Simulation summary

hexagonal ThPd2H2(11-20) surface (P6/mmm, No. 191), 9.2 Å film by LDA => density of states N(E) averaged over approximately EF ± 0.2 eV 0.485 states/eV per atom
tetragonal BaSrRuO4 (I4mm, No. 107) by MACE-MPA-0 (machine-learned potential) => wavenumber of the lowest-lying optical phonon at the Brillouin zone centre (negative if imaginary) 88.68 cm^-1
W3Se5S, sheet by LDA (remark: doubtful: it includes the strain energy of another functional's geometry) => E_mix (reference: WSe2 and WS2 sheets of the same type) -0.278 meV per atom
TiN(1 1 0) surface, 7.5 Å film by PBE => WF 3.0 eV; vs measured: TiN (Fm-3m): work function = 3.74 eV (approximate value)